First-principles data

gaseous Mg(thd)2⁺, doublet, cation of: bis(2,2,6,6-tetramethyl-3,5-heptanedionato)magnesium by ωB97X-D3(BJ) → distance from the Mg centre to the nearest ligand O atom 1.895 Å, longest Mg–O distance from the central atom to a ligand 2.015 Å, θ_min(O–Mg–O) 86 °, largest angle subtended at Mg by two O atoms 120 °
cubic MgO in Fm3̄m, no. 225, pure shear stress on the (110) plane in the [11̄0] direction by DFT-r2SCAN (remark: past the first instability in r2SCAN) → d_min(Mg–O) at peak stress (neighbor pairs of the unstrained lattice) 1.96 Å, max. Mg-O interatomic distance at max. stress (zero-strain neighbor list) 2.54 Å